crystal, space group, system, functional, remark, volume per atom [A^3/atom]
tetragonal BaCaMg, I4mm, -, MS1, -, 42.7
rhombohedral SrLa2ZrO6, R-3, -, PBEsol, -, 15.8
tetragonal Fe2CoPtNi2, P4mm, -2.4% biaxial strain in the (110) plane, HSE06, doubtful: it relaxed to a cell whose proportions differ from the given one's by over 8%, 12.4
orthorhombic Zn2SnO4, Pbam, -, vdW-DF2, -, 12.7
trigonal SrLaPd2P2, P-3m1, -, HSE06, -, 21.5
cubic KNaTa2O6, Fm-3m, -3% biaxial strain in the (001) plane, r2SCAN, -, 11.9
orthorhombic W3VCN, Imm2, +3% biaxial strain in the (010) plane, HSE06, -, 12.2
orthorhombic ScHf2N3, Immm, -, AM05, -, 11.2